non-crystalline Ga-Zn oxide of metal composition Ga:Zn = 1:5, O atom (bonded to 2 Ga and 1 Zn; to 2 Ga and 2 Zn without the defect; 2.79 Å from the defect) at an O vacancy holding two H (charge 0; as two H on metals; the missing O was bonded to 2 Ga and 1 Zn; nearest metals Ga at 1.8 Å, Zn at 2.0 Å, Ga at 2.8 Å, Zn at 3.2 Å and Zn at 3.3 Å) | r2SCAN (remark: not checked against measurements; a learned potential made the glass; includes a lasting rearrangement of the glass; with the core hole its sign may differ) | initial-state O 1s core-level binding energy shift relative to the O average in the defect-free film 0.61 eV | ΔEB(O 1s, initial state) with respect to the same site in the defect-free cell 0.14 eV
amorphous In-Ga-Zn oxide (In:Ga:Zn = 1:3:6), O atom (bonded to 2 Ga and 1 Zn; 3.05 Å from the defect) at an O vacancy (charge 0; the missing O was bonded to 1 Ga and 3 Zn; nearest metals Ga at 1.4 Å, Zn at 1.7 Å, Zn at 1.8 Å, Zn at 2.5 Å and Zn at 3.5 Å) | r2SCAN (remark: such values missed their lab check; a learned potential made the glass) | ¹⁷O C_Q 4.07 MHz | electric field gradient asymmetry parameter 0.42
Al(CH₃)₃ on Al-precovered Ru(101̄5) (5.9 Al/nm²), 1.35 nm² cell | optB88-vdW//rev-vdW-DF2 (remark: the same calculation in rev-vdW-DF2 missed its lab check on clean surfaces; an adsorbed state may be short-lived; it may split as it lands) | E_ads (negative if bound) -1.82 eV
an O vacancy near the interface of monoclinic ZrO2(001) on amorphous SiO2, 1.8 Å into the monoclinic ZrO2 from interface 2, at a site bonded to 3 Zr | HSE06 (remark: one site in one model; this method missed its lab check) | Fermi contact coupling of 91Zr at the atom carrying the most spin, charge state -1 11.6 MHz
gaseous InH2(OEt), name: ethoxodihydridoindium | G0W0@ωB97X-D3(BJ)//ωB97X-D3(BJ) (remark: not checked against measurements) | EB of occupied level 8 (numbered from the HOMO, degenerate levels grouped) 16.1 eV | EB of occupied level 9 (numbered from the HOMO, degenerate levels grouped) 19.9 eV | EB of occupied level 10 (numbered from the HOMO, degenerate levels grouped) 23.5 eV | EB of occupied level 11 (numbered from the HOMO, degenerate levels grouped) 24.8 eV | EB of occupied level 12 (numbered from the HOMO, degenerate levels grouped) 24.9 eV | EB of occupied level 13 (numbered from the HOMO, degenerate levels grouped) 29.7 eV
gaseous GeEtCl, name: chloro(ethyl)germanium | binary-encounter-Bethe (BEB) theory on G0W0 levels//ωB97X-D3(BJ) (remark: not checked against measurements) | σ_ion (total, electron impact, 10 eV) 0.217 Å² | σ_ion (total, electron impact, 12 eV) 0.758 Å² | σ_ion (total, electron impact, 15 eV) 2.54 Å² | σ_ion (total, electron impact, 20 eV) 5.81 Å² | σ_ion (total, electron impact, 30 eV) 10.1 Å² | σ_ion (total, electron impact, 50 eV) 13.1 Å²
Zn in place of one N atom in the top plane of the TiN(100) surface, Zn relaxes off the site | rev-vdW-DF2 (remark: run without spin, though it may be magnetic) | Zn height above the topmost atoms of the clean surface 1.50 Å | Zn offset from the lattice site 1.50 Å | minimum Zn–Ti interatomic distance 2.77 Å | minimum Zn–N interatomic distance 3.35 Å | QTAIM charge of Zn -0.51 e | max. host atom displacement 0.14 Å
AlNi (Pm3̄m, cubic), I at an interstitial site (Iᵢ), most stable site, I takes a site of Al and pushes that atom out, I next to 9 Ni and 6 Al, one Al atom moved from its own site to a site of Ni, host Ni displaced off the lattice sites | r2SCAN | I LVM energy (lowest of 3 modes, fixed host) 14 meV | intermediate ħω of the three localized I modes in a rigid host lattice 16 meV | highest of the three localised-mode energies of iodine (frozen host) 16 meV